DFT results

Within r2SCAN, interstitial F at the Σ7 (321)[-111] symmetric tilt grain boundary in CsCl-type RuAl (area per solute atom of 1.00 nm²) (remark: not checked against measurements; the host has moments that may be an artifact) is found to have a Rice-Wang change in work of separation per solute atom, solute at its most stable site on either fracture surface (negative if embrittling) of -3.00 eV, a change in work of separation per unit area (solute at its most stable site on either fracture surface) of -0.48 J/m2 and a fracture-surface segregation energy, lowest over the sites of both surfaces, relative to interstitial solute in bulk RuAl (negative = attractive) of -5.19 eV.
Within r2SCAN+rVV10, atomic N adsorbed on fluorinated α-Al2O3(0001), with 15.3 bridging F per nm² (θ = 0.73 nm⁻²) is found to have a closest-contact distance between adsorbate N and surface F atoms not bonded to each other of 3.12 angstrom.
Within ωB97M-V//ωB97X-D3(BJ), the removal of one hydrogen atom from an isolated BHCl molecule to leave BCl (remark: not checked against measurements) is found to have a bond dissociation energy (BDE) at 0 K of 2.60 eV.
Within rev-vdW-DF2//r2SCAN+rVV10, the reaction O-H* + Mo(C6H6)2 → O-Mo(C6H6)(C6H6·H)* on β-Si$_{3}$N$_{4}$(0001) surface with OH and NH densities of 6.0 and 6.0 nm⁻², respectively (1.50 nm² periodic slab model) (remark: r2SCAN+rVV10 missed its lab check on barriers; a lower path may exist; a structure isn't fully relaxed; the slab has a lower form) is found to have a transition-state level, with the zero of energy at the separated reactants of 0.86 eV.
interstitial H in amorphous In-Ga-Zn oxide (In:Ga:Zn = 1:1:2) (162-atom sample no. 8, Fermi level at the conduction band minimum, against ½H2) was studied in DD-PBE0 (remark: a learned potential made the glass; not checked against measurements), where its site-minimum formation energy, charge +1 equals -0.46 eV and its defect formation energy at the lowest-energy site (q = -1, only the hydride counted for q = -1) equals 0.18 eV.
Within HSE06 on r2SCAN geometries, an O atom (bonded to 1 In and 2 Ga; 2.78 Å from the defect) at an O vacancy (charge +2; the missing O was bonded to 3 In; nearest metals In at 2.2 Å, In at 2.5 Å, Ga at 2.7 Å, Zn at 2.7 Å and Zn at 2.8 Å) in amorphous In-Ga-Zn oxide (In:Ga:Zn = 2:1:1) (remark: such values missed their lab check; a learned potential made the glass; includes a lasting rearrangement of the glass) is found to have a ¹⁷O quadrupole coupling C_Q (eQV_zz/h) of 5.48 MHz.
The reaction Ru(C6H6)(chd) → C12H13Ru* + H* (by C-H scission; Ru(C6H6)(chd) = (benzene)(1,3-cyclohexadiene)ruthenium) at a full inhibitor layer of aniline (bound by aniline → C6H6N* + ½ H2; 1.9 per nm²), less one molecule per cell, on bare Ru(0001) (1.57 nm² cell) was studied in rev-vdW-DF2//r2SCAN+rVV10 (remark: not checked against measurements; an unconfirmed saddle), where its transition-state level, with the zero of energy at the separated reactants equals -1.95 eV, its E$_{TS}$ − E$_{IS}$, with the adsorbed state as initial state (IS) equals 0.44 eV and its ΔE$_{TS}$, inhibited minus uninhibited surface, each at its best site equals 0.67 eV.
PF$_{3}$* → PF$_{2}$* + F* on Al/Ni-terminated NiAl(110) was studied in harmonic transition-state theory on rev-vdW-DF2 (remark: this method missed its lab check on barriers), where its log10(k$_{f}$/s⁻¹) at 200 °C equals 6.3, its log10(k$_{f}$/s⁻¹) at 300 °C equals 7.6, its log10(k$_{f}$/s⁻¹) at 400 °C equals 8.4, its log10 of the reverse rate constant in s⁻¹ at 300 °C, per site at unit coverages equals 5.6 and its log10 of the reactive sticking coefficient at 300 °C equals -0.6.
Within transition-state theory on rev-vdW-DF2 with r2SCAN+rVV10's prefactor, an individual Al adatom on the (2×1) reconstruction of Si(100) with all dimer atoms singly H-terminated (remark: the same calculation in r2SCAN+rVV10 missed its lab check on barriers) is found to have a surface-diffusion hop rate per path, lowest-barrier direction, 25 °C of 8.4e+10 s⁻¹.
Fe substituting for Se in free-standing monolayer 2H-WSe$_{2}$ was studied in HSE06 (remark: such sites, shapes and spins missed their lab check), where its total magnetic moment (spin only) in charge state +1 equals 3 μ_B, its d$_{NN}$(Fe–W), q = +1 equals 2.62 angstrom, its q$_{Bader}$(Fe), charge state +1 equals 0.41 e, its total magnetic moment (spin only) in charge state 0 equals 4 μ_B, its d$_{NN}$(Fe–W), q = 0 equals 2.60 angstrom and its q$_{Bader}$(Fe), charge state 0 equals 0.40 e.
Si-doped t-HfO$_{2}$ (P42/nmc, 6.25% Si on cation sites) (epitaxial constraint: polar phase (001), biaxial strain +1%, orientation of lowest energy for this phase, 1 SQS, Hf$_{30}$Si$_{2}$O$_{64}$) was studied in r2SCAN+rVV10 (remark: this method missed its lab check; the tetragonal cell is distorted, and is tetragonal only on average), where its mean static dielectric constant at fixed strain equals 24.6, its strain-clamped static relative permittivity normal to the film, fourfold axis perpendicular to the film normal equals 27.7, its minimum principal value of the static relative permittivity tensor at fixed strain equals 18.1, its intermediate principal static dielectric constant at constant strain equals 26.3 and its largest eigenvalue of the static dielectric tensor at fixed strain equals 29.4.
Within r2SCAN + T-matrix, a S dopant on a N site in GaN (in the q = +1 charge state) (remark: not checked against measurements; the defect's scattering is probably a little low; a weak resonance can come from the cell's size) is found to have a frequency of resonant phonon scattering of 3.8 THz.
the aqueous equilibrium [ZrCl3(H2O)4]⁺ + Cl⁻ ⇌ [ZrCl4(H2O)2] + 2 H2O was studied in LC-ωPBE-D3(BJ)/SMD//B3LYP-D4 with no outer waters (remark: the same calculation in ωB97M-V/SMD missed its lab check; the method's mean absolute error on like measurements is 8.8 log units), where its log K for binding at 25 °C equals 9.6.
Within r2SCAN+rVV10, O$_{3}$ on hydroxyl-covered rutile SnO$_{2}$ (110) with μ1-OH and bridging OH densities of 4.7 and 4.7 nm⁻², respectively (molecular adsorption, coverage 0.78 nm⁻²) is found to have a d$_{min}$(H···O) for O-H···O hydrogen bonds donated by the surface of 2.25 angstrom and a largest O-O bond length change upon adsorption of 0.003 angstrom.
Within RPA+rSE@PBEsol//r2SCAN+rVV10, AlMe2Cl adsorbed on α-cristobalite SiO2(101) with 4.9 Cl per nm² (molecular adsorption, coverage 0.61 nm⁻²) (remark: not checked against measurements; counts from the monomer, though the vapour can be largely dimers; at best metastable, as a reacted form is lower in r2SCAN+rVV10) is found to have an adsorption energy, negative when adsorption is favourable of -0.47 eV.
Within HSE06 on r2SCAN+rVV10 geometries, antipolar orthorhombic (Pbca) ZrO$_{2}$ with Al on 6.25% of cation sites, compensating vacancies on 1.56% and uncompensated vacancies on 1.56% of O sites (stress-free, Zr$_{30}$Al$_{2}$O$_{62}$ SQS supercell, one configuration) (remark: not checked against measurements) is found to have a calculated bandgap (counting any defect levels) of 2.33 eV.